First-principles data

[HISS+SOC] aluminum germanide Al5Ge3 (space group P1) (remark: doubtful: it relaxed to a cell whose proportions differ from the given one's by over 8%): computed band gap = 0.00 eV